Relaxed structures from a DFT study of the aqueous cleavage of the In-P bond of In(OH)2(H2O)-PH2 (a cluster model of InP) by acid hydrolysis with H3O⁺; no further explicit waters, hydrolysis

They can include metastable forms and fragments. Learned potentials proposed many of the starting structures.

The reactants' complex (9 H, 1 In, 4 O and 1 P atoms, charge +1, singlet), relaxed in B3LYP-D4 in a continuum of water:
15
pbc="F F F"
O 0.386 0.345 -1.696
In 0.771 -0.403 0.183
O 1.517 1.621 0.852
O -1.257 0.129 0.973
P 1.915 -2.222 1.427
O -2.147 1.145 -1.295
H 0.59 -0.314 -2.378
H 1.499 1.775 1.812
H -1.786 0.5 0.201
H -1.755 -0.631 1.318
H 0.771 -3.064 1.337
H 2.512 -2.738 0.244
H -2.801 0.625 -1.787
H 1.045 2.374 0.453
H -1.258 0.857 -1.643

The products' complex (9 H, 1 In, 4 O and 1 P atoms, charge +1, singlet), relaxed in B3LYP-D4 in a continuum of water:
15
pbc="F F F"
O 1.188 -2.666 1.677
In 0.934 -0.918 0.708
O 1.705 0.941 0.604
O -1.251 -0.738 0.727
P -1.671 2.143 -0.739
O 0.767 -1.346 -1.457
H 2.054 -2.671 2.117
H 2.401 1.044 1.274
H -1.54 0.125 0.327
H -1.654 -0.782 1.613
H -1.387 3.324 -0.01
H -0.75 2.379 -1.789
H 1.592 -1.244 -1.964
H -2.813 2.641 -1.412
H 0.425 -2.232 -1.675

An intermediate (9 H, 1 In, 4 O and 1 P atoms, charge +1, singlet), relaxed in B3LYP-D4 in a continuum of water:
15
pbc="F F F"
O -2.043 1.026 0.689
In -0.419 0.24 -0.282
O -0.072 0.226 -2.303
O 0.674 2.298 -0.267
P 1.427 -0.849 1.201
O -1.56 -1.789 -0.259
H -1.917 1.981 0.8
H -0.411 -0.6 -2.682
H 0.875 2.645 0.619
H 1.523 2.292 -0.741
H 1.287 -0.615 2.579
H 2.734 -0.413 0.926
H 1.519 -2.248 1.113
H -1.145 -2.482 -0.8
H -2.471 -1.714 -0.591

The reactants' complex (9 H, 1 In, 4 O and 1 P atoms, charge +1, singlet), relaxed in B3LYP-D4 in a continuum of water:
15
pbc="F F F"
O 0.019 1.434 -1.491
In 0.234 0.05 0.009
O -1.938 -0.274 0.622
O -0.411 -1.692 -1.484
P 1.773 -1.295 1.434
O -0.099 1.879 1.469
H 0.1 0.997 -2.352
H -2.497 -0.655 -0.078
H 0.317 -2.309 -1.667
H -0.692 -1.362 -2.354
H 2.46 -1.834 0.311
H 2.682 -0.215 1.602
H -0.204 2.721 0.993
H -2.392 0.535 0.913
H 0.648 2.02 2.074
